First-principles data

Task: estimate the v2-sregTM result for the (110) face of Al5TaTi4 (No. 10) (10.3 Å film).
Answer: density of states within about 0.2 eV of the Fermi level 0.913 states/eV per atom

Task: estimate the HSE06 result for a (001) thin film of Au2Cu3 (about 15 Å thick, with Ag for the outermost Au).
Answer: density of states within about 0.2 eV of the Fermi level 0.211 states/eV per atom

Task: estimate the r²SCAN result for the (10-10) face of AuPt2Sn6 (No. 162) (11.5 Å film).
Answer: density of states within about 0.2 eV of the Fermi level 0.480 states/eV per atom

Q: What does r²SCAN give for the (10-10) face of Pd2Y3Zn (No. 164) (8.5 Å film)?
A: The density of states within about 0.2 eV of the Fermi level is 0.647 states/eV per atom.

Q: What does HISS give for Al2CNTa4 (No. 164)?
A: The density of states within about 0.2 eV of the Fermi level is 0.215 states/eV per atom.

Q: What does rev-vdW-DF2 give for the (001) face of GeSi5Ta3 (No. 5) (6.6 Å film)?
A: The density of states within about 0.2 eV of the Fermi level is 0.689 states/eV per atom.

Task: estimate the AM05 result for the (11-20) surface of LaZnAsN (R3m) (4.0 Å film).
Answer: density of states within about 0.2 eV of the Fermi level 0.996 states/eV per atom

Q: What does PBEsol give for the (110) surface of Nb5Mo4Co (P4/mmm) (4.5 Å film) (remark: doubtful)?
A: The density of states within about 0.2 eV of the Fermi level is 1.377 states/eV per atom.

Q: What does PBEsol give for the (11-20) surface of Ni3AgAl4 (R3m) (4.1 Å film) (remark: doubtful: the cells may differ in a second way, such as a distortion that only some of them made, so their differences needn't come from the stated change)?
A: The density of states within about 0.2 eV of the Fermi level is 0.892 states/eV per atom, the spin polarisation near the Fermi level is -40.40 % and the largest spin moment on one atom is 0.787 μB.

Task: estimate the PBEsol result for InSe2V (No. 187).
Answer: density of states within about 0.2 eV of the Fermi level 0.516 states/eV per atom, mean Fermi velocity 3.533 10⁵ m/s, shear modulus (Hill average) 26.25 GPa, Young's modulus (Hill average) 68.09 GPa, elastic constant C11 123.4 GPa and elastic constant C12 37.95 GPa

Task: estimate the BEEF-vdW result for the (010) face of Ba4I4Te (No. 12) (9.7 Å film).
Answer: density of states within about 0.2 eV of the Fermi level 0.760 states/eV per atom

Task: estimate the HSEsol result for the (110) face of Al5Ga4Zn (No. 10) (6.1 Å film) (remark: doubtful).
Answer: density of states within about 0.2 eV of the Fermi level 0.354 states/eV per atom

Q: What does HSE06 give for the (11-20) surface of Ti2InS (R3m) (8.4 Å film)?
A: The density of states within about 0.2 eV of the Fermi level is 0.477 states/eV per atom.

Q: What does rMS-RPBEl give for the (110) face of GeSi5VW2 (No. 107) (9.0 Å film)?
A: The density of states within about 0.2 eV of the Fermi level is 0.598 states/eV per atom.

Q: What does HSE06 give for the (001) face of GaGeMn (No. 139) (5.7 Å film)?
A: The density of states within about 0.2 eV of the Fermi level is 0.263 states/eV per atom, the spin polarisation near the Fermi level is 44.80 % and the largest spin moment on one atom is 3.746 μB.

Task: estimate the HSE06 result for the (100) face of CuIn4Pd (No. 97) (9.9 Å film) (remark: doubtful).
Answer: density of states within about 0.2 eV of the Fermi level 0.353 states/eV per atom

Q: What does PBEsol give for the (11-20) face of CaGe3V (No. 194) (9.2 Å film)?
A: The density of states within about 0.2 eV of the Fermi level is 0.499 states/eV per atom, the spin polarisation near the Fermi level is 5.07 % and the largest spin moment on one atom is 0.811 μB.

Task: estimate the BLYP result for the (110) face of Al4Ni3Ru2Ti (No. 99) (8.4 Å film) (remark: doubtful).
Answer: density of states within about 0.2 eV of the Fermi level 0.611 states/eV per atom

Q: What does HSE06 give for the (100) face of Au3BaSi (No. 107) (9.3 Å film)?
A: The density of states within about 0.2 eV of the Fermi level is 0.410 states/eV per atom.

Task: estimate the GAM result for the (11-20) surface of V2GaC (P63/mmc) (4.4 Å film).
Answer: density of states within about 0.2 eV of the Fermi level 0.504 states/eV per atom

Task: estimate the PBEsol result for the (001) face of C2Ti2V (No. 12) (5.5 Å film).
Answer: density of states within about 0.2 eV of the Fermi level 0.921 states/eV per atom

Task: estimate the r²SCAN result for the (110) face of Al5Ni2Pt2Rh (No. 123) (8.3 Å film).
Answer: density of states within about 0.2 eV of the Fermi level 0.395 states/eV per atom

Task: estimate the PBEsol result for the (100) face of AuCu2Mg (No. 139) (7.7 Å film) (remark: doubtful).
Answer: density of states within about 0.2 eV of the Fermi level 0.325 states/eV per atom

Q: What does HISS give for the (010) face of Ir5PtSc6 (No. 65) (6.6 Å film)?
A: The density of states within about 0.2 eV of the Fermi level is 0.322 states/eV per atom.

Q: What does r²SCAN give for the (100) face of Rh3W (No. 59) (10.8 Å film)?
A: The density of states within about 0.2 eV of the Fermi level is 1.021 states/eV per atom.

Q: What does WC give for the (010) surface of PdCo3SiGe3 (Cm) (5.4 Å film)?
A: The density of states within about 0.2 eV of the Fermi level is 0.636 states/eV per atom.

Task: estimate the r²SCAN result for Ge2NiPd2V (No. 115).
Answer: density of states within about 0.2 eV of the Fermi level 0.537 states/eV per atom, spin polarisation near the Fermi level -58.43 % and largest spin moment on one atom 1.843 μB

Q: What does AM05 give for F6MoSr (No. 87) (remark: doubtful: the average over energy may be far from the value at the Fermi level itself, and can even change the other way)?
A: The density of states within about 0.2 eV of the Fermi level is 0.971 states/eV per atom.

Task: estimate the SOGGA result for Cd4SnS5 (I4/mmm).
Answer: density of states within about 0.2 eV of the Fermi level 0.118 states/eV per atom

Task: estimate the HISS result for the (001) face of CoNiSi (No. 62) (14.0 Å film).
Answer: density of states within about 0.2 eV of the Fermi level 0.361 states/eV per atom

Task: estimate the HISS result for the (110) face of Co7IrNi2 (No. 12) (9.8 Å film).
Answer: density of states within about 0.2 eV of the Fermi level 0.129 states/eV per atom, spin polarisation near the Fermi level 57.91 % and largest spin moment on one atom 2.393 μB

Q: What does LDA give for the (110) face of CrGaIrRu (No. 216) (10.5 Å film) (remark: not the ground state)?
A: The density of states within about 0.2 eV of the Fermi level is 1.087 states/eV per atom, the spin polarisation near the Fermi level is 51.87 % and the largest spin moment on one atom is 1.914 μB.